r²SCAN+rVV10 gives the reaction La-O-H* + SiCl4 → La-O-SiCl3* + HCl (next cycle's ligand exchange; following O-H* + LaCp3 → O-La(C5H5)2* + CpH and then O-La(C5H5)2* + H2O → O-La(C5H5)(OH)* + CpH and then O-La(C5H5)(OH)* + H2O → O-La(OH)2* + CpH; the grafted La is bonded to two O and two OH of the surface) on SiO<sub>2</sub>(101) (α-cristobalite, 4.9 single silanols/nm²) (1.63 nm² cell) (remark: not checked against measurements; the starting surface has a lower form) an adsorption energy before reaction (negative if bound) of -1.34 eV, a reaction energy (from the separated reactants to the separated products) of -1.00 eV, a reaction energy (from the separated reactants to the adsorbed products, before desorption) of -1.36 eV and a desorption energy of the gaseous product of 0.36 eV.